Calculated properties

ωB97M-V//r2SCAN+rVV10 predicts that bis(ethylcyclopentadienyl)ruthenium adsorbed on a full inhibitor layer of (dimethylamino)trimethylsilane (bound by SiMe3(NMe2) + H* → SiC3H9* + C2H7N; 2.8 per nm²) on amorphous SiO₂ with 4.1 OH/nm² (1.45 nm² cell) (remark: not checked against measurements; one patch of a glass that a learned potential made; the slab has a lower form) has a molecular adsorption energy (negative if bound) of -0.78 eV.
r2SCAN+rVV10 gives RuO4 adsorbed on a full inhibitor layer of hexafluoroacetylacetone (enol) (bound by Hhfac → C5HO2F6* + ½ H2; 2.5 per nm²) on bare Ru(0001) (1.57 nm² cell) (remark: not checked against measurements; it binds more strongly between the inhibitors) a molecular adsorption energy (negative if bound) of -0.40 eV.
optB88-vdW//r2SCAN+rVV10 gives tetrakis(tert-butoxo)hafnium adsorbed on a full inhibitor layer of butanal (bound by butanal → C4H7O* + ½ H2; 4.0 per nm²) on clean W(110) (1.48 nm² cell) (remark: not checked against measurements) a molecular adsorption energy (negative if bound) of -1.05 eV.
r2SCAN+rVV10 gives MoO2Cl2 adsorbed on a full inhibitor layer of CF3C2H4SH (bound by CF3C2H4SH + NH2* → C3H4SF3* + NH3; 3.4 per nm²) on amorphous Si₃N₄ film surface with NH₂ and NH site densities of 4.3 and 4.3 nm⁻², respectively (1.16 nm² cell) (remark: not checked against measurements; one patch of a glass that a learned potential made; the slab has a lower form) a molecular adsorption energy (negative if bound) of -0.56 eV.
optB88-vdW//r2SCAN+rVV10 predicts that MoCl5 adsorbed on a full inhibitor layer of (dimethylamino)trimethylsilane (bound by SiMe3(NMe2) → SiC3H9* + C2H6N*; 0.8 per nm²) on bare amorphous HfO2 (1.19 nm² cell) (remark: not checked against measurements; includes a rearrangement of the surface; one patch of a glass that a learned potential made) has a molecular adsorption energy (negative if bound) of -3.02 eV.
r2SCAN+rVV10 predicts that MoCl5 adsorbed on a full inhibitor layer of pyrrole (bound by pyrrole → C4H4N* + ½ H2; 3.9 per nm²) on TiN (100), bare (1.78 nm² cell) (remark: not checked against measurements) has a molecular adsorption energy (negative if bound) of -2.27 eV.
r2SCAN+rVV10 gives MoF6 adsorbed on a full inhibitor layer of acetic acid (bound by AcOH + OH* → C2H3O2* + H2O; 5.4 per nm²) on amorphous Al2O3 with 7.2 OH per nm² (1.11 nm² cell) (remark: not checked against measurements; one patch of a glass that a learned potential made; the reference layer relaxed to a lower form; the slab has a lower form) a molecular adsorption energy (negative if bound) of -0.69 eV.